formula	case	method	remark	result
Si0.75Ge0.25(001)/SiO2 interface with Si0.75Ge0.25 pseudomorphically strained to Si	Si dangling bond (backed by two Si and one Ge, a model of the Pb1 centre) near the interface, 1.0 Å into the Si0.75Ge0.25 from interface 1, total charge 0, reaction: Si• + H2O → Si-OH + H	HSE06 + transition-state theory with a kT/h prefactor	one path at one site in one model; the released atom ends up bonded, not free; not checked against measurements	log10 k_f (k_f in s⁻¹, ZPE-corrected) at 125 °C -10.6; log10 k_f (k_f in s⁻¹, ZPE-corrected) at 400 °C -0.8; log10(k_reverse [s⁻¹]) at 125 °C, incl. ZPE -10.4; log10(k_reverse [s⁻¹]) at 400 °C, incl. ZPE -0.7
formation of the SiHBr2⁺/Br⁻ ion pair in electron collisions with free SiHBr3 molecules	-	PBE0-D3(BJ)//ωB97X-D3(BJ)	not checked against measurements	E_th (thermochemical, 0 K) 8.26 eV
gas-phase DEA reaction PHCl2 + e⁻ → PCl2⁻ + H	-	PBE0-D3(BJ)//ωB97X-D3(BJ)	not checked against measurements	E_th (thermochemical, 0 K) 1.42 eV
splitting of CHNH2* into co-products NH2* and CH* on the (321) face of molybdenum	-	rev-vdW-DF2	not checked against measurements	reaction energy for separately adsorbed reactants and products -1.68 eV